DFT results

monoclinic NaCdInCl$_4$ in P2$_1$/m, No. 11
functional: r2SCAN+rVV10
V$_{zz}$(In): 3.40 ×10²¹ V/m²
In-site field-gradient asymmetry parameter: 1
magnitude of the In quadrupole coupling constant: 63.5 MHz
In NQR frequency ν$_{NQR}$ (highest line): 9.67 MHz

orthorhombic PdGaSn in Pnma, No. 62
functional: r²SCAN
V$_{zz}$(Pd): 2.22 ×10²¹ V/m²
Pd-site field-gradient asymmetry parameter: 0.72
magnitude of the Pd quadrupole coupling constant: 35.5 MHz
Pd NQR frequency ν$_{NQR}$ (highest line): 9.84 MHz
V$_{zz}$(Ga): 8.50 ×10²¹ V/m²
Ga-site field-gradient asymmetry parameter: 0.69

monoclinic Ba$_2$LaTe$_3$ in C2/m, No. 12
functional: r2SCAN+rVV10
V$_{zz}$(La): 0.48 ×10²¹ V/m²
La-site field-gradient asymmetry parameter: 0.45
magnitude of the La quadrupole coupling constant: 2.40 MHz
La NQR frequency ν$_{NQR}$ (highest line): 0.504 MHz

rhombohedral BaSrSeS in R3m, No. 160
functional: r2SCAN+rVV10
V$_{zz}$(Ba): -2.20 ×10²¹ V/m²
Ba-site field-gradient asymmetry parameter: 0.00
magnitude of the Ba quadrupole coupling constant: 12.5 MHz
Ba NQR frequency ν$_{NQR}$ (highest line): 6.27 MHz
V$_{zz}$(Sr): 0.99 ×10²¹ V/m²
Sr-site field-gradient asymmetry parameter: 0.00

orthorhombic Ca$_2$Ag in Pnma, No. 62
functional: r²SCAN
V$_{zz}$(Ag): 4.34 ×10²¹ V/m²
Ag-site field-gradient asymmetry parameter: 0.15

monoclinic CaSeBr in C2/m, No. 12
functional: r2SCAN+rVV10
V$_{zz}$(Ca): 0.60 ×10²¹ V/m²
Ca-site field-gradient asymmetry parameter: 0.75
magnitude of the Ca quadrupole coupling constant: 0.589 MHz
Ca NQR frequency ν$_{NQR}$ (highest line): 0.119 MHz
V$_{zz}$(Se): 60.3 ×10²¹ V/m²
Se-site field-gradient asymmetry parameter: 0.05

trigonal KInVCl$_6$ in P$\bar{3}$1c, No. 163
functional: r2SCAN+U+rVV10
V$_{zz}$(K): -0.95 ×10²¹ V/m²
K-site field-gradient asymmetry parameter: 0.00
magnitude of the K quadrupole coupling constant: 1.38 MHz
K NQR frequency ν$_{NQR}$ (highest line): 0.690 MHz
V$_{zz}$(In): 0.93 ×10²¹ V/m²
In-site field-gradient asymmetry parameter: 0.03

Sc4MgAg3 in Pmmm
functional: r²SCAN
V$_{zz}$(Mg): -0.63 ×10²¹ V/m²
Mg-site field-gradient asymmetry parameter: 0.56
magnitude of the Mg quadrupole coupling constant: 3.02 MHz
Mg NQR frequency ν$_{NQR}$ (highest line): 0.858 MHz

tetragonal RbAgMg$_2$F$_6$ in P4/mmm, No. 123
functional: r²SCAN
V$_{zz}$(Rb): 0.052 ×10²¹ V/m²
Rb-site field-gradient asymmetry parameter: 0.00
magnitude of the Rb quadrupole coupling constant: 0.167 MHz
Rb NQR frequency ν$_{NQR}$ (highest line): 0.084 MHz
V$_{zz}$(Ag): 0.065 ×10²¹ V/m²
Ag-site field-gradient asymmetry parameter: 0.00

tetragonal Pd$_8$Ga in I4/mmm, No. 139
functional: r²SCAN
V$_{zz}$(Ga): 1.49 ×10²¹ V/m²
Ga-site field-gradient asymmetry parameter: 0.00
magnitude of the Ga quadrupole coupling constant: 6.15 MHz
Ga NQR frequency ν$_{NQR}$ (highest line): 3.07 MHz

rhombohedral rubidium lithium plutonium chloride (RbLi2PuCl6) in R-3, No. 148
functional: r2SCAN+U
V$_{zz}$(Rb): -4.07 ×10²¹ V/m²
Rb-site field-gradient asymmetry parameter: 0.01
magnitude of the Rb quadrupole coupling constant: 13.1 MHz
Rb NQR frequency ν$_{NQR}$ (highest line): 6.57 MHz
V$_{zz}$(Li): 0.008 ×10²¹ V/m²
Li-site field-gradient asymmetry parameter: 0.16

cubic Nb$_6$InSi in Pm$\bar{3}$, No. 200
functional: r²SCAN
V$_{zz}$(Nb): 10.6 ×10²¹ V/m²
Nb-site field-gradient asymmetry parameter: 0.13
magnitude of the Nb quadrupole coupling constant: 82.3 MHz
Nb NQR frequency ν$_{NQR}$ (highest line): 13.7 MHz
V$_{zz}$(In): 0.00 ×10²¹ V/m²
V$_{zz}$(Si): 0.00 ×10²¹ V/m²